Computed values

Compound, Symmetry, System, Method, Remark, EA [eV]
PdPtSe2S2, -, sheet, DFT-PBEsol, -, 4.1
Pb3S2Se, P-3m1, "(11-20) surface, 8.6 Å film", DFT-PBEsol, -, 3.4
Al3As2Sb(010) surface, "Imm2, #44", 12.4 Å thick film, HSEsol, -, 4.2
ordered In0.25Ga0.75Se, "Cm, #8", "2D sheet, 2L", HSE06@PBE, doubtful, 3.9
SnCs2I6(111) surface, "Fm-3m, #225", 13.3 Å thick film, DFT-PBEsol, -, 5.4
3R-MoSSe, R3m, "sheet, 2 layers", r²SCAN+rVV10, doubtful, 5.0
ordered Al0.2Sc0.8N(100) surface, "I4/m, #87", 3.5 Å thick film, DFT-PBEsol, -, 2.4
antifluorite Rb2Se, Fm-3m, "(111) surface, 13.8 Å film", HSE06@PBE, -, 1.1